DFT (r2SCAN) gives sulfur in an interstitial position in hexagonal ruthenium metal (No. 194) (remark: not checked against measurements) a formation energy relative to the most stable S site of 1.99 eV.